ordered Zr0.5Ti0.5O2 (C2/m, monoclinic), -0.75% biaxial strain in the (010) plane by DFT-r2SCAN -> E_strained − E_unstrained 1.616 meV per atom, average in-plane stress (σ_xx + σ_yy)/2 (tensile > 0) -2.618 GPa
TaTi2C2Si (P3m1, trigonal), +1.5% shear strain between [1-100] and [11-20] by DFT-PBEsol -> E_strained − E_unstrained 1.012 meV per atom, shearing stress 1.817 GPa
indium gallium arsenide In2GaAs3 (Imm2, orthorhombic), +2% biaxial strain in the (001) plane, other dimensions held by PBE+D3(BJ) -> E_strained − E_unstrained 7.935 meV per atom, average in-plane stress (σ_xx + σ_yy)/2 (tensile > 0) 2.312 GPa
ordered Ta0.5Nb0.5C (R-3m, rhombohedral), +2.4% biaxial strain in the (0001) plane by MACE-MPA-0 (machine-learned potential) -> E_strained − E_unstrained 23.32 meV per atom, average in-plane stress (σ_xx + σ_yy)/2 (tensile > 0) 13.26 GPa
cadmium indium aluminum oxide CdInAlO4 (R3m, rhombohedral), +4.5% shear strain between [11-20] and [0001] by PET-OMat-S+D3(BJ) (machine-learned potential) -> E_strained − E_unstrained 1.865 meV per atom, shearing stress 1.021 GPa
Ge2PBr, 2D form, +2.4% biaxial strain in its plane by PET-OMAD-S (machine-learned potential) -> E_strained − E_unstrained 5.469 meV per atom, mean in-plane 2D stress (positive = tensile) 1.679 N/m
magnesium tin oxide MgSn2O3, 2D form, +4% uniaxial strain along a shortest lattice vector, other dimensions held by DFT-r2SCAN -> E_strained − E_unstrained 15.26 meV per atom, uniaxial stress (tension positive) 3.389 N/m
V2Se3Te, sheet, +1.2% biaxial strain in its plane by MACE-MPA-0 (machine-learned potential) -> E_strained − E_unstrained 2.497 meV per atom, mean in-plane 2D stress (positive = tensile) 1.000 N/m
CuInSe2 (copper indium diselenide) (Pmn2_1, orthorhombic), +2% biaxial strain in the (010) plane by DFT-PBE -> E_strained − E_unstrained 5.416 meV per atom, average in-plane stress (σ_xx + σ_yy)/2 (tensile > 0) 1.730 GPa
GaAlAsBi (I212121), -2% biaxial strain in the (001) plane by DFT-PBEsol -> E_strained − E_unstrained 5.725 meV per atom, average in-plane stress (σ_xx + σ_yy)/2 (tensile > 0) -1.712 GPa
ordered Mg0.5Zn0.5O (C2/m, monoclinic), -1.5% biaxial strain in the (001) plane by rigid-ion Morse (force field) -> E_strained − E_unstrained 4.823 meV per atom, average in-plane stress (σ_xx + σ_yy)/2 (tensile > 0) -5.726 GPa
cesium mercury bromide CsHgBr3 (Pm-3m, cubic), -3% uniaxial strain along [111], other dimensions held by DFT-r2SCAN -> E_strained − E_unstrained 4.454 meV per atom, longitudinal stress in uniaxial tension (+) or compression (−) -1.317 GPa
spinel cobalt(II,III) oxide, -4.5% biaxial strain in the (001) plane, other dimensions held by PET-OMat-S (machine-learned potential) -> E_strained − E_unstrained 52.42 meV per atom, average in-plane stress (σ_xx + σ_yy)/2 (tensile > 0) -20.55 GPa
Rh-Pt compound RhPt (R-3m, rhombohedral), +0.8% biaxial strain in the (0001) plane by PET-MAD-S 1.6 (machine-learned potential) -> E_strained − E_unstrained 2.309 meV per atom, average in-plane stress (σ_xx + σ_yy)/2 (tensile > 0) 3.137 GPa
ordered WSe1.5S0.5, 2D form, -1% biaxial strain in its plane by DFT-PBE -> E_strained − E_unstrained 2.961 meV per atom, mean in-plane 2D stress (positive = tensile) -1.558 N/m
Mn-Co-Ni compound MnCoNi2 (Pmmm, orthorhombic), -3% uniaxial strain along [001] by MEAM (force field) -> E_strained − E_unstrained 7.102 meV per atom, longitudinal stress in uniaxial tension (+) or compression (−) -7.062 GPa